First-principles data

Within HSE06, orthorhombic PtTa₅ (space group Cmmm, No. 65) is found to have a volume of 17.4 Å³/atom.